compound	system	theory	remark	coverage-induced shift of the transition-state energy from its clean-surface value, both relative to the gas phase [eV]
elementary step Mo((CH₃)₃CN)2(N(CH₃)₂)2(ads) → Mo((CH₃)₃CN)2(CH₃NCH₂)(N(CH₃)₂)(ads) + H(ads) on CH₃-precovered Mo(321) (5.4 CH₃ nm⁻²)	1.67 nm² cell	r2SCAN+rVV10//rev-vdW-DF2	the same calculation in rev-vdW-DF2 missed its lab check on clean surfaces' barriers; the barrier may be far too high, as the path may not begin at the reactant's lowest pose; the layer rearranges into a higher form than its reference, and a lower one may exist; the search may have missed a lower arrangement of the layer; the clean surface's value is doubtful	3.69
N₂H₄* dissociation to 2 NH₂* on Ir(111) with 1.2 ethylcyclopentadienyl (EtCp) per nm²	1.61 nm² cell	rev-vdW-DF2	this method missed its lab check on clean surfaces' barriers; the clean surface's cell may differ in width	0.44
reaction AlH3(N(CH3)3)* → AlH3* + N(CH3)3* on Ru(0001) precovered with 3.1 Me-amd per nm²	1.59 nm² cell, Me-amd: N,N'-dimethylacetamidinate	RPBE//rev-vdW-DF2	the barrier may be too high, as the path starts above the reactants' lowest state; the clean surface's cell may differ in width	2.94
the reaction Rh(C2H4)2(acac)* → Rh(CH3C(O)CHC(CH2)O)(C2H4)2* + H* on Rh(211) precovered with 7.3 CO per nm²	1.78 nm² cell, acac: acetylacetonate	RPBE//rev-vdW-DF2	it binds differently on the clean surface	2.79